Calculated properties

[Sn(OH)2(H2O)4]²⁺ in aqueous solution, singlet octahedral complex
functional: ωB97M-V/SMD//B3LYP-D4 with no outer waters
Wiberg bond order from Sn to hydroxide: 0.71
lowest Wiberg bond order from Sn to water: 0.34
highest Wiberg bond order from Sn to water: 0.36